DFT results

Hf<sub>3</sub>N<sub>4</sub> [#12], (001) facet, 5.4-Å-thick slab by PET-MAD-S 1.6 (machine-learned potential) -> surface energy γ 1.59 J m⁻²
Ca3V2O8 [C2/m], K substituting for Ca (site 1 of 2), 16.7% K by r2SCAN -> net spin magnetisation per cell 1.001 μ_B, maximum local spin moment 0.167 μ_B